According to r²SCAN, KLiZnS2 [#119] has a density-of-states mass of conduction electrons of 0.29 m_e, an effective conduction band density of states (300 K) of 3.9e+18 per cm³, an energy separation to the next conduction band of 1.13 eV, a mh of 1.5 m_e, a hole density-of-states effective mass of 4.7 m_e and a 300 K effective density of valence-band states NV of 2.6e+20 per cm³.

According to r²SCAN, Na2BaP2O7 [#155] has a volume of 16.8 Å³ per atom.

According to r²SCAN, Sr2AgGeSi2 [#69] (remark: metallic, and in good metals electrons carry most of the heat) has a B/G of 1.33, a vl of 5.05 km/s, a speed of sound (transverse waves) of 3.09 km/s, a vm of 3.41 km/s, a ΘD of 351 K and a minimum phonon thermal conductivity of 0.74 W/(m K).

At the r2SCAN+rVV10 level, Tl6PbCl8 [#148] shows a volume of 31.3 Å³ per atom.

At the r2SCAN+rVV10 level, As2Te2S [#2] shows a volume of 29.5 Å³ per atom.

At the r2SCAN+rVV10 level, Ba2AgNpSe5 [Cmc21] shows a heat of formation of -1.61 eV atom⁻¹.

At the r²SCAN level, V3CoNi2 [#123] shows an unscreened intraband plasma energy of 5.00 eV, a minimum unscreened ħω_p over polarizations of 3.59 eV, a lowest plasmon excitation energy of 14.42 eV, a plasmonic figure of merit −ε′/ε″ at 633 nm of 0.02, an αs (opaque sample) of 35 % and a light transmittance τv of a 10 nm layer of 15 %.

According to r²SCAN, CaAu6Ge2 [#123] has an energy width ΔE of the hyperbolic window of 0.00 eV and an average imaginary part of the interband relative permittivity (800–2500 nm) of 30.

According to r²SCAN, Sc3Zr2Bi3 [#193] has a mean Bader effective charge QB of Sc of 1.30 e, a mean Bader effective charge QB of Zr of 0.84 e and a mean Bader effective charge QB of Bi of -1.86 e.

According to r²SCAN, Ag2AuZn [P4/mmm] has an interband part of Im ε(ω) at a photon energy of 0.5 eV of 30, an interband part of Im ε(ω) at a photon energy of 0.75 eV of 39, an interband part of Im ε(ω) at a photon energy of 1 eV of 19, an interband part of Im ε(ω) at a photon energy of 1.25 eV of 12, an interband part of Im ε(ω) at a photon energy of 1.5 eV of 6.0 and an interband part of Im ε(ω) at a photon energy of 2 eV of 5.4.

According to r²SCAN, Pd4PtZn3 [#47] has a real part of the relative permittivity at 633 nm of -7.7 and an imaginary dielectric function ε2(633 nm) of 20.

At the r²SCAN level, V3MnFe2 [#123] shows an unscreened intraband plasma energy of 4.45 eV, a minimum unscreened ħω_p over polarizations of 4.19 eV, a lowest plasmon excitation energy of 15.71 eV, an αs (opaque sample) of 43 %, a light transmittance τv of a 10 nm layer of 24 % and an energy width ΔE of the hyperbolic window of 0.00 eV.

At the r2SCAN+rVV10 level, La6SeCl8 [#148] shows a PDOS(EF) of lanthanum 5d orbitals per eV per atom of La of 0.84, a PDOS(EF) of lanthanum 4f orbitals per eV per atom of La of 0.25, a PDOS(EF) of selenium 4p orbitals per eV per atom of Se of 0.050 and a PDOS(EF) of chlorine 3p orbitals per eV per atom of Cl of 0.031.

According to r2SCAN+rVV10, Tl3Re2OBr10 [#139] has a me* (∥ ab) of 5.6 m_e and an electron effective mass along c of 3.6 m_e.

According to r²SCAN, L12 Mn3Sb [#221] has a DOS at EF with SOC of 0.76 per eV per atom.

According to r²SCAN, Mg2Ti5C3 [R-3m] has a main component Vzz of the EFG tensor at Mg of -2.05 ×10²¹ V/m², an electric field gradient asymmetry η at the magnesium nucleus of 0.00, an absolute value of eQV_zz/h at the magnesium nucleus of 9.89 MHz and a highest Mg NQR frequency of 2.97 MHz.